According to rev-vdW-DF2//r²SCAN+rVV10, the reaction H* + H* → H2(g) (recombinative desorption) at neighbouring atoms of two dimers in one row (Si-H and Si-H) on otherwise clean Si(001) 2×1 surface with one substitutional C atom dimerised with the first atom (surface cell area 2.36 nm²) (remark: not checked against measurements) has a reaction energy (to the separated products) of 1.41 eV, a reaction energy (to the adsorbed products, before desorption) of 1.42 eV and a desorption energy of the gaseous product of -0.02 eV.
According to rev-vdW-DF2, the formation of 2 carbon adatoms from surface-bound C2 on the nitrogen/titanium-terminated (100) facet of TiN (remark: not checked against measurements) has a reaction energy (each species adsorbed separately) of 1.00 eV.